crystal & symmetry & system & theory & remark & result \\
\hline
L12 Mn$_{3}$Sb & Pm$\bar{3}$m, #221 & - & PBEsol+DMFT & - & largest long-lived d-shell local moment in the paramagnetic state 3.532 μ_B; largest instantaneous d-electron local moment 3.679 μ_B \\
CrO$_{6}$Sr$_{2}$Ta & I4/m, #87 & In substitutional on Sr, sublattice concentration 1/8 & PBEsol+DMFT & not the ground state & largest long-lived d-shell local moment in the paramagnetic state 2.890 μ_B; largest instantaneous d-electron local moment 3.042 μ_B \\
CoNaO$_{6}$WY & P2$_{1}$, #4 & - & PBEsol+DMFT & - & largest long-lived d-shell local moment in the paramagnetic state 2.830 μ_B; largest instantaneous d-electron local moment 2.866 μ_B \\
Fe$_{2}$Ge$_{2}$Y & I4/mmm, #139 & - & PBEsol+DMFT & - & largest long-lived d-shell local moment in the paramagnetic state 0.637 μ_B; largest instantaneous d-electron local moment 1.841 μ_B; mass enhancement m*/m 1.709 \\
YTiGe & I4/mmm & (100) surface, 4.0 Å film & PBEsol+DMFT & - & largest long-lived d-shell local moment in the paramagnetic state 0.653 μ_B; largest instantaneous d-electron local moment 1.755 μ_B; mass enhancement m*/m 1.409 \\
AlCoRhZn & F$\bar{4}$3m, #216 & (110) surface, thickness t = 8.2 Å & PBEsol+DMFT & - & largest long-lived d-shell local moment in the paramagnetic state 1.070 μ_B; largest instantaneous d-electron local moment 1.571 μ_B; mass enhancement m*/m 3.043 \\
CrN$_{3}$TiZr & I4mm, #107 & - & PBEsol+DMFT & - & largest long-lived d-shell local moment in the paramagnetic state 2.306 μ_B; largest instantaneous d-electron local moment 2.759 μ_B \\
BeCu$_{3}$Se$_{2}$Te$_{2}$ & C2, #5 & - & PBEsol+DMFT & - & largest long-lived d-shell local moment in the paramagnetic state 0.013 μ_B; largest instantaneous d-electron local moment 0.402 μ_B; mass enhancement m*/m 1.006 \\